* Ga2B4As3Sb3 (P3m1): CAM-B3LYP+SOC computed lowest direct bandgap 3.454 eV
* Na2HgCl3I (P1), cell parameters taken from Ag2HgCl3I: HSE computed lowest direct bandgap 3.597 eV
* Sn4Zn2S3Se3 (P3m1): HISS computed lowest direct bandgap 1.447 eV, hole conductivity effective mass (directional harmonic mean) 0.381 mₑ
* Hf2SiGeO8 (I-4m2): HSE computed lowest direct bandgap 6.892 eV